Computed values

* 1/2[1 -1 1](2 3 1) antiphase boundary in CsCl-type ScAl: r²SCAN largest-hole radius (distance to nearest atomic nucleus) 2.03 Å